Crystal	Symmetry	Case	Theory	Remark	Result
In5AlP6	P31m, No. 157	-	B1WC	-	calculated band gap 1.85 eV
AgSr5	P4/mmm, No. 123	-	HISS	-	volume 48.5 Å³/atom
C18H15IF3NO	P1, No. 1	-	rVV10	doubtful: the cell isn't fully relaxed	formation energy -0.31 eV/atom
SnFe	C2/m, No. 12	ferromagnetically ordered	BEEF-vdW	-	net magnetic moment 0.88 μB/atom
Zn2SnPbTe4	P3m1, No. 156	-	DFT (LDA)	doubtful: the gap is so narrow that the bands may be crossed or inverted	calculated band gap 0.12 eV
Nb2Cd2O7	C2/m, No. 12	-	DFT-PBEsol	-	formation energy -2.15 eV/atom
Cu5GaAl4	P4/mmm	-	DFT (LDA)	doubtful	density of states within about 0.2 eV of the Fermi level 0.241 states/eV per atom
Mg3Ir4Fe	P4/mmm, No. 123	-	DFT-HSE06	-	lowest optical phonon at the zone centre (negative if imaginary) 73.83 cm⁻¹
SnSe	P2_1/m, No. 11	under uniaxial strain of -1% in the [100] direction	SOGGA	doubtful	mean electron effective mass 0.20 m_e
C34H54S2	P-1	-	DFT (LDA)	-	mean electron effective mass 4.19 m_e
Pt2Ge3	P63/mmc	-	DFT-r2SCAN	-	density 11.37 g/cm³; mean distance to the nearest neighbour 2.550 Å; lattice constant a 4.058 Å; lattice constant c 12.46 Å; mean distance from the Ge site to its first shell of neighbours 2.609 Å
K3RbI4	Cmmm, No. 65	at the lattice parameters of RbTl3I4	DFT-HSE06	-	calculated smallest direct gap 4.869 eV; shear modulus (Hill average) 5.85 GPa; Young's modulus (Hill average) 15.00 GPa; Poisson's ratio (Hill average) 0.283; longitudinal speed of sound in a polycrystal 2.467 km/s; transverse speed of sound in a polycrystal 1.358 km/s